Within PET-OMat-S (machine-learned potential), C10H6S2 in P-1 (remark: doubtful: it includes the strain energy of another functional's geometry) is found to have an energy of formation of 0.01 eV per atom.
C1 N3 Nb2 V2 in No. 65 was studied in DFT (PBEsol), where its energy of formation equals -1.02 eV per atom.
Within DFT (PBEsol), Se4 Sn3 Te2 Zn3 in No. 12 is found to have an energy of formation of -0.25 eV per atom.
Within DFT (PBEsol), BaSi4O9 in P-6c2 is found to have an energy of formation of -2.97 eV per atom.
Within RPA@r²SCAN, PtNi8CuSn2 in P3m1 is found to have an energy of formation of -0.07 eV per atom.
Within MACE-MPA-0 (machine-learned potential), diarsenic pentoxide in No. 15 is found to have an energy of formation of -1.19 eV per atom. Measurements on As2O5 (P212121) find a formation enthalpy of -924.9 kJ/mol, or -1.369 eV/atom.
the Ba-Zn-Au compound Ba6ZnAu in No. 139 was studied in DFT (PBEsol), where its energy of formation equals -0.20 eV per atom.
Within r2SCAN meta-GGA, Al4 Ir4 Mn2 Nb4 Ni1 Pt1 in No. 121 is found to have an energy of formation of -0.57 eV per atom.
Within DFT (PBEsol), the Sc-Cr-Pt compound Sc2CrPt9 in No. 123 is found to have an energy of formation of -0.77 eV per atom.
Within GAM, C5 Si3 V1 W1 in No. 156 (remark: doubtful: it includes the strain energy of another functional's geometry) is found to have an energy of formation of 0.45 eV per atom.
Within HSE06 hybrid DFT, NbO in I-4m2 (remark: doubtful: it includes the strain energy of another functional's geometry) is found to have an energy of formation of -1.47 eV per atom. In experiments on NbO (Pm-3m), the formation enthalpy is -405.8 kJ/mol (298 K).
Al2 Ga2 S5 Se1 in No. 5 was studied in mBEEF, where its energy of formation equals -0.78 eV per atom.
Within HSE06 hybrid DFT, Be3 Mg2 S4 Se1 in No. 44 is found to have an energy of formation of -1.20 eV per atom.
Within HSE06 hybrid DFT, the rubidium zinc chloride RbZn2Cl5 in No. 5 is found to have an energy of formation of -1.53 eV per atom.
Ag1 Br1 O2 Sr2 in No. 166 was studied in SOGGA, where its energy of formation equals -2.00 eV per atom.
Within r2SCAN meta-GGA, the Mo-Pt compound MoPt4 in No. 166 is found to have an energy of formation of -0.14 eV per atom.
Within r2SCAN meta-GGA, YNi4Ga2Al in R-3m is found to have an energy of formation of -0.53 eV per atom.
Within PET-OMat-S (machine-learned potential), the Zn-Pt-Ni-Pd compound ZnPt4Ni2Pd2 in No. 44 is found to have an energy of formation of -0.16 eV per atom.
Within RPA@r²SCAN, the magnesium hafnium boride MgHf2B6 in No. 191 is found to have an energy of formation of -0.71 eV per atom.
Within SevenNet-l3i5 (machine-learned potential), Br1 F3 Pd1 Tl2 in No. 38 is found to have an energy of formation of -1.38 eV per atom.
the vanadium zirconium carbide VZr5C6 in No. 12 was studied in DFT (PBEsol), where its energy of formation equals -0.80 eV per atom.
the Zr-Fe-Al compound Zr2FeAl3 in No. 194 was studied in optB86b-vdW (remark: not the ground state; doubtful: it includes the strain energy of another functional's geometry), where its energy of formation equals -0.48 eV per atom.
the Mo-V compound Mo5V3 in No. 65 was studied in r2SCAN meta-GGA, where its energy of formation equals -0.13 eV per atom.
silicon dioxide in No. 12 was studied in DFT (PBEsol), where its energy of formation equals -2.77 eV per atom. In the lab, SiO2 (α quartz, P3121) shows a formation enthalpy of -911 kJ/mol (298.15 K).
the Ta-W-Cu-Rh compound TaWCu2Rh2 in No. 44 was studied in DFT (PBEsol), where its energy of formation equals 0.03 eV per atom.
the tungsten vanadium tin selenide W2VSnSe8 in No. 156 was studied in PET-OMat-S (machine-learned potential) (remark: doubtful: it includes the strain energy of another functional's geometry), where its energy of formation equals -0.31 eV per atom.
Within MACE-MPA-0 (machine-learned potential), the Ti-Mn-Ga compound TiMn2Ga in No. 123 is found to have an energy of formation of -0.30 eV per atom.
Within MACE-MPA-0 (machine-learned potential), the titanium cobalt phosphide TiCo2P2 in No. 139 is found to have an energy of formation of -0.77 eV per atom.
Within PET-OMat-S (machine-learned potential), Ag2 Ba1 Ge1 S3 Se1 in No. 4 is found to have an energy of formation of -0.77 eV per atom.
Within OFR2, the Hf-Zr-Ti-Tl compound HfZr3Ti3Tl in No. 156 (remark: doubtful: it includes the strain energy of another functional's geometry) is found to have an energy of formation of 0.04 eV per atom.
the Nb-Mo-Ru compound Nb2MoRu in No. 123 was studied in RPA@PBEsol (remark: doubtful: it includes the strain energy of another functional's geometry), where its energy of formation equals -0.26 eV per atom.
the Ta-Mo-Ir-Co compound TaMoIr2Co4 in No. 65 was studied in r2SCAN meta-GGA (remark: doubtful: it includes the strain energy of another functional's geometry), where its energy of formation equals -0.15 eV per atom.